DFT results

Mn$_{4}$Fe$_{8}$Co$_{3}$Ni (#107) by MEAM (force field) (remark: doubtful: it relaxed to a cell whose proportions differ from the given one's by over 8%) => shear modulus (Hill average) 59.26 GPa, Young's modulus (Hill average) 159.6 GPa, highest zone-centre vibration of the computed cell 275.2 cm⁻¹, energy of mixing from MnFe2Co and MnFe2Ni in the P4mm structure 3.336 meV/atom, Poisson's ratio (Hill average) 0.346
orthorhombic InS (Pnnm) by PBE0 => calculated band gap 2.2 eV; vs measured: band gap = 2.07 eV (β, orthorhombic, indirect)
Ca3Rh4Sn13 (Pm-3n), Pb substituting for Sn (12-fold site), 1 in 26 by LDA => substitution energy 0.1 eV
CoNiSi2 (Pmn21) by MACE-MPA-0 (machine-learned potential) => formation energy -0.5 eV/atom